First-principles data

When NiPtAuZn in P4/mmm, No. 123 (no spin) is calculated with AM05 (remark: doubtful: it includes the strain energy of another functional's geometry), the energy with respect to the ferromagnetically initialized state is -4.15 meV per Ni atom.
We ran DFT-LDA on rock-salt NiO (no spin) (remark: doubtful: it includes the strain energy of another functional's geometry) and found that its energy with respect to the ferromagnetically initialized state is -16.80 meV per Ni atom.
We ran BEEF-vdW on ScPd2Ni in P4/mmm, No. 123 (spins alternating (110) planes) (remark: doubtful: it includes the strain energy of another functional's geometry) and found that its energy with respect to the ferromagnetically initialized state is 0.06 meV per Ni atom.
We ran PBEsol+U on Rb3NiO2 in P42/mnm, No. 136 (spins alternating (001) planes) (remark: doubtful: it includes the strain energy of another functional's geometry) and found that its energy with respect to the ferromagnetically initialized state is -1.42 meV per Ni atom.
We ran HSEsol on HfTaNb2Ni4Si8 in I4mm, No. 107 (spins alternating (101) planes) (remark: doubtful: it includes the strain energy of another functional's geometry) and found that its energy with respect to the ferromagnetically initialized state is 57.97 meV per Ni atom.
When PdNi in Cmcm, No. 63 (spins alternating (100) planes) is calculated with mBEEF (remark: doubtful: it includes the strain energy of another functional's geometry), the energy with respect to the ferromagnetically initialized state is 34.98 meV per Ni atom.
When AgNi2AsO6 in R3, No. 146 (spins alternating (10-11) planes) is calculated with MS-B86bl (remark: doubtful: it includes the strain energy of another functional's geometry), the energy with respect to the ferromagnetically initialized state is -2.19 meV per Ni atom.
When Pd5Ni4 in Immm, No. 71 (spins alternating (100) planes) is calculated with rMS-RPBEl (remark: doubtful: it includes the strain energy of another functional's geometry), the energy with respect to the ferromagnetically initialized state is 30.44 meV per Ni atom.